According to EAM (force field), 2H-Ag ([0001]–[11-20] shear strain: +6.75%) has an energy relative to the unstrained cell of 7.356 meV/atom and a shear stress of 2.003 GPa.